{"compound": "OH-terminated α-Al2O3(0001) with 15.3 bridging OH nm⁻²", "system": "band of the bend of CH bonded to two C (mixed with the skeletal bend at C bonded to two C and Si; the 8th highest in wavenumber of 9 such; one mode per cell) at the reacting site after the step O-H* + SiPh(OMe)3 → O-SiPh(OMe)2* + MeOH, 1.4 nm² cell", "method": "r2SCAN+rVV10", "remark": "the product may have lower forms", "share of the named motion in the band [%]": 40}
{"compound": "α-cristobalite SiO2(101) with a single-silanol density of 4.9 nm⁻²", "system": "band of the bend of OH bonded to Si (mixed with the Si-O stretch of OH bonded to Si; motion of the slab's own bonds; the 2nd highest in wavenumber of 3 such; one mode per cell) at the reacting site before the step B-O-H* + HfCl4 → B-O-HfCl3* + HCl (earlier: BCl3 binds at O-H and loses Cl as HCl, then H2O replaces the grafted group's Cl with OH, releasing HCl (twice)), 1.6 nm² cell", "method": "r2SCAN+rVV10", "share of the named motion in the band [%]": 41}
{"compound": "bare ruthenium (0001) substrate", "system": "band of the skeletal bend at CH bonded to two C and two Ru (mixed with the skeletal bend at CH bonded to two C and Ru; Ru-C stretch of CH bonded to two C and Ru; one mode per cell) at the reacting site after the step RuCp2 → Ru(C5H5)* + C5H5*, 1.0 nm² cell", "method": "r2SCAN+rVV10", "remark": "the product may have lower forms", "share of the named motion in the band [%]": 46}